{"formula": "InGaAlN₃", "sg": "Imm2", "xc": "DFT-PBEsol", "a-axis lattice constant [angstrom]": 3.257, "b [angstrom]": 3.259, "lattice parameter c [angstrom]": 13.90, "density ρ [g/cc]": 5.705, "mean nearest-neighbour distance [angstrom]": 1.964, "shortest N nearest-neighbour distance [angstrom]": 1.911}
{"formula": "ScNbNi₂", "sg": "Pm", "case": "+1.2% uniaxial strain parallel to [100]", "xc": "DFT-PBEsol", "a-axis lattice constant [angstrom]": 3.026, "b [angstrom]": 4.078, "lattice parameter c [angstrom]": 5.024, "density ρ [g/cc]": 7.161, "mean nearest-neighbour distance [angstrom]": 2.588, "shortest Sc nearest-neighbour distance [angstrom]": 2.588}
{"formula": "Ge₂SbSe₂I₃", "sg": "Cmcm", "xc": "rev-vdW-DF2", "electron effective mass [mₑ]": 0.29}
{"formula": "ordered ZnS₀.₅Se₀.₅", "sg": "P4̄m2", "case": "+1.5% (001) biaxial strain", "xc": "DFT-PBE", "remark": "without LO-TO splitting", "highest phonon wavenumber at q = 0 (without LO–TO splitting) [cm⁻¹]": 263}
{"formula": "Ni₂CuSn", "sg": "P3m1", "case": "-4.5% (0001) biaxial strain, out-of-plane dimension fixed", "xc": "DFT (r2SCAN)", "calculated band gap [eV]": 0.00}
{"formula": "ordered MnS₀.₅Se₀.₅", "sg": "C222", "xc": "hybrid DFT (HSE06)", "maximum site-projected spin moment [μ_B]": 4.396}
{"formula": "LiCuZrS₃", "sg": "Cmcm", "xc": "DFT-PBE", "density ρ [g/cc]": 3.892, "mean nearest-neighbour distance [angstrom]": 2.411, "a-axis lattice constant [angstrom]": 3.652, "b [angstrom]": 12.34, "lattice parameter c [angstrom]": 9.768, "average nearest-neighbor distance at the 13-coordinate Li site [angstrom]": 3.162}
{"formula": "YSc₃InN₅", "sg": "Imm2", "case": "5 GPa", "xc": "DFT-PBEsol", "V/N [Å3/atom]": 11.8}
{"formula": "ordered Hf₀.₅Zr₀.₅Si₀.₅Ge₀.₅O₄", "sg": "I4̄", "case": "sheared by +1.12% between the [110] and [001] axes", "xc": "PBE0@PBE", "calculated minimum direct band gap [eV]": 7.036}
{"formula": "Ba₂GaTaO₆", "sg": "P4/mmm", "case": "-1.2% (100) biaxial strain", "xc": "PBE+rVV10L", "calculated band gap [eV]": 1.08}
{"formula": "LaB₃O₆", "sg": "C2", "xc": "vdW-DF2", "calculated band gap [eV]": 4.27}
{"formula": "ordered BaZr₀.₅Ti₀.₅O₃", "sg": "Pmm2", "case": "+2% (001) biaxial strain", "xc": "DFT (LDA)", "calculated minimum direct band gap [eV]": 2.493}